When a C atom (bonded to H, 2 C and Ru; one of 10 alike) of intact adsorbed RuCp2 on a-HfO₂ (6.7 F/nm²) (adsorbate coverage of 0.84 per nm²) is calculated with PBEsol ΔSCF on r2SCAN+rVV10 geometries (remark: its lab check passed, but had no case like this; one small patch, and a learned potential made the glass; the surface is metastable, as it has a lower form), the C 1s binding energy (referenced to the vacuum level of the adsorbate-free surface, calibrated to one measured line) is 290.58 eV.